Computed values

Within LDA, monoclinic CdSn5O6 [No. 6] is found to have a density of states within about 0.4 eV of the Fermi level of 0.100 states/eV per atom.